Calculated properties

Crystal & Symmetry & System & Theory & Remark & Surface energy σ [J/m2] & lab value \\
\hline
Ta4N5 & I4/m & (001) surface plane, 6.4 Å slab & PBEsol & - & 1.64 & - \\
SrLaBi & I4/mmm & (100) surface plane, 4.9 Å slab & PET-MAD-S 1.6 (machine-learned potential) & - & 0.67 & - \\
ordered Cd0.6Hg0.4S0.8Se0.2 & R3m & (11-20) surface plane, 4.2 Å slab & PBEsol+D3 & doubtful: it includes the strain energy of another functional's geometry & 0.49 & - \\
marcasite-type FeP2 & - & (010) surface plane, 8.5 Å slab & r2SCAN & doubtful & 1.83 & - \\
CeTiS2 & R-3m & (11-20) surface, 5.6 Å film & PBEsol & - & 1.09 & - \\
β-Sn3N4 & P63/m & (0001) surface, 3.5 Å film & LDA & doubtful: it includes the strain energy of another functional's geometry & 0.96 & - \\
AlGa2PAs2 & Imm2 & (100) surface plane, 4.0 Å slab & SevenNet-l3i5 (machine-learned potential) & - & 0.56 & - \\
TiPdSi2 & Pmn2_1 & (010) surface plane, 11.4 Å slab & PBEsol & - & 1.06 & - \\
SnGeSe2 & R3m & (11-20) surface, 4.1 Å film & PBE & - & 0.13 & - \\
CrMo3C2N2 & P-3m1 & (11-20) surface, 5.7 Å film & LDA & doubtful: it includes the strain energy of another functional's geometry & 3.43 & - \\
Sc3InN4 & P4/mmm & (110) surface, 9.1 Å film & LDA & doubtful: it includes the strain energy of another functional's geometry & 1.43 & - \\
YNbPd & I4mm & (110) surface, 11.4 Å film & LDA & doubtful: it includes the strain energy of another functional's geometry & 1.55 & - \\
rock-salt HfC & - & (110) surface plane, 8.2 Å slab & PET-OMat-S (machine-learned potential) & - & 3.38 & HfC (phase not stated): mean surface energy 1.825 J/m² (1773 K, multiphase equilibrium) \\
MgO & - & (110) surface plane, 7.4 Å slab & rev-vdW-DF2 & - & 2.60 & MgO (Fm-3m): mean surface energy 1.04 J/m² (powder, heat of solution) \\
Ag & - & (111) surface plane, 9.6 Å slab & PET-MAD-S 1.6 (machine-learned potential) & - & 0.92 & Ag (Fm-3m): mean surface energy 1.14 J/m² (crystal-vapor) \\
delta-AuSn & - & (11-20) surface plane, 6.5 Å slab & PBE & doubtful: it includes the strain energy of another functional's geometry & 0.63 & - \\